Calculated properties

| Formula | Symmetry | Method | Remark | ΔE_mix vs. C2/m Au8In and C2/m Cu8In [meV atom⁻¹] |
|---|---|---|---|---|
| Cu3Au5In | Cm | r²SCAN | doubtful: it includes the strain energy of another functional's geometry | -34.63 |
| monoclinic intermetallic Cu4Au4In | Cm, #8 | PBEsol | doubtful: the cell and its end members may not have kept one structure | -27.83 |